With PBEsol ΔSCF on r2SCAN+rVV10 geometries, we obtain for a surface Ru atom (bonded to H, 6 Al and 4 Ru; level with the adsorbate-free surface's top heavy atom) beside reacted SiH2 (split into SiH (on Ru) and H (on Ru)) on bare RuAl(110) (coverage 1.00 per nm²) (remark: its lab check passed, but had no case like this; other products may be lower) a Ru 3d5/2 BE shift from the substrate signal of -0.07 eV.